Compound, Symmetry, System, measured, Theory, Result
CaLi2O4Ti, No. 121, -, -, HSE, computed band-gap energy 6.25 eV
GaLiMgRh, No. 216, (111) face, -, r²SCAN, surface energy γ 0.97 J/m^2
Be8PbGe7As4P12, P1, -, -, r2SCANh, computed energy gap including spin-orbit interaction 1.19 eV; density 4.13 g/cm^3; energy relative to competing phases 36 meV atom⁻¹
antifluorite dimagnesium germanide, -, start: r²SCAN, "smallest direct gap 1.64 eV (antifluorite, E0 transition at k = 0, tentative assignment, electroreflectance)", G₀W₀@r2SCAN, "min. E_g^dir (G0W0, r2SCAN start) 1.92 eV; r2SCAN-based G0W0 direct–fundamental gap difference 1.17 eV"
Hf2O6Ti, No. 136, -, -, r²SCAN, net magnetic moment μ 0.00 μB per atom
In31PdSe32Te16, No. 1, -, -, r2SCAN+rVV10, density 5.08 g/cm^3; energy relative to competing phases 40 meV atom⁻¹; crystal binding energy relative to isolated atoms 3.21 eV per atom
Mg4O9Ta2, No. 158, -, -, r²SCAN, compression modulus 168 GPa
BaPd5Si2, No. 71, -, -, r²SCAN, compression modulus 95 GPa
BiO64Sc15Ta16, No. 5, -, -, r²SCAN, computed band-gap energy 3.76 eV
FePt2Cu, P4/mmm, -, -, r²SCAN, net magnetic moment μ 0.00 μB per atom
Rh2SbSr2, No. 15, (110) face, -, r2SCAN+rVV10, surface energy γ 1.04 J/m^2
D019 Mn3Ga, P63/mmc, (30-31) surface, -, r²SCAN, surface energy γ 1.46 J/m^2